a-InGaZnO4 at a low density of 5.53 g/cm³, O atom (bonded to 1 In, 1 Ga and 2 Zn; to 1 In, 1 Ga and 1 Zn without the defect; 3.50 Å from the defect) at interstitial H (charge +1; as a hydroxyl; nearest metals Zn at 2.5 Å, In at 2.6 Å, Zn at 2.6 Å, Ga at 2.7 Å and Zn at 2.9 Å) by LAK on r2SCAN geometries (remark: such values missed their lab check; a learned potential made the glass; the structure isn't a minimum in HSE06; includes a lasting rearrangement of the glass) => electric quadrupole coupling constant C_Q of the O-17 nucleus -2.82 MHz